DFT results

MACE-MPA-0+D3(BJ) (machine-learned potential) run on Si2CO2 (No. 119) (remark: doubtful: it relaxed to a cell whose proportions differ from the given one's by over 8%) finished: E_form = -1.6 eV per atom